Formula	Space group	Case	Method	Remark	Result
In2GaTeSe2	P3m1	+0.8% uniaxial strain along [11-20]	rVV10	-	strain energy per atom 0.307 meV per atom; stress along the uniaxial loading direction (positive for tension) 0.393 GPa
Ca$_{4}$PbTe$_{5}$	I4/mmm, #139	shear strain of +1.8% between the [100] and [001] directions	r2SCAN	-	strain energy per atom 0.612 meV per atom; shear stress 0.329 GPa
NbGaF$_{6}$	P312, #149	under biaxial strain of +1.6% in the (0001) plane	SevenNet-0 (machine-learned potential)	doubtful: it relaxed to a cell whose proportions differ from the given one's by over 8%	strain energy per atom 0.037 meV per atom; average in-plane stress (tensile positive) 0.018 GPa
Ga$_{2}$S$_{2}$Te	Cc, #9	-1.5% strain applied along the [100] axis	r2SCAN	-	strain energy per atom 0.993 meV per atom; stress along the uniaxial loading direction (positive for tension) -0.828 GPa
magnesium telluride (MgTe)	R3m, #160	under biaxial strain of +1% in the (0001) plane	PBEsol	-	strain energy per atom 1.222 meV per atom; average in-plane stress (tensile positive) 0.584 GPa
ordered Ge$_{0.125}$Si$_{0.875}$	P-4m2, #115	under biaxial strain of +4.5% in the (001) plane	r2SCAN	-	strain energy per atom 42.45 meV per atom; average in-plane stress (tensile positive) 6.885 GPa
CaZrN$_{2}$	R-3m, #166	under biaxial strain of -0.5% in the (0001) plane	r2SCAN	-	strain energy per atom 1.021 meV per atom; average in-plane stress (tensile positive) -2.230 GPa
stishovite (silica)	-	-1% strain applied along the [100] axis	SCAN	-	strain energy per atom 0.923 meV per atom; stress along the uniaxial loading direction (positive for tension) -3.545 GPa
magnesium sulfate (MgSO$_{4}$)	I-4, #82	-0.5% strain applied along the [001] axis	PBEsol	-	strain energy per atom 0.054 meV per atom; stress along the uniaxial loading direction (positive for tension) -0.076 GPa
K$_{2}$CdSnS$_{4}$	C2, #5	+1.6% strain applied along the [010] axis	SevenNet-l3i5 (machine-learned potential)	-	strain energy per atom 0.232 meV per atom; stress along the uniaxial loading direction (positive for tension) 0.159 GPa
HfGeO4	I41/a	+2.4% uniaxial strain along [100], other dimensions held	PET-OMat-S (machine-learned potential)	-	strain energy per atom 7.389 meV per atom; stress along the uniaxial loading direction (positive for tension) 9.256 GPa
In$_{3}$AlNP$_{3}$	Cm, #8	shear strain of +3.6% between the [001] and [010] directions	r2SCAN+D3(BJ)-ATM	-	strain energy per atom 3.610 meV per atom; shear stress 1.528 GPa
Li$_{4}$OBr$_{2}$	I4/mmm, #139	+0.75% strain applied along the [110] axis	PET-MAD-S 1.6 (machine-learned potential)	-	strain energy per atom 0.189 meV per atom; stress along the uniaxial loading direction (positive for tension) 0.521 GPa
HSbS$_{2}$	C2/m, #12	+2.4% biaxial strain in (010), no Poisson relaxation	PBEsol+D3(BJ)	-	strain energy per atom 4.347 meV per atom; average in-plane stress (tensile positive) 1.403 GPa
K2CdBr2Cl2	C2/m	-2.25% biaxial strain in the (001) plane, other dimensions held	r2SCAN	-	strain energy per atom 4.324 meV per atom; average in-plane stress (tensile positive) -1.056 GPa
ordered TlI$_{0.5}$Cl$_{0.5}$	Amm2, #38	under biaxial strain of -0.5% in the (001) plane	LDA	-	strain energy per atom 0.260 meV per atom; average in-plane stress (tensile positive) -0.280 GPa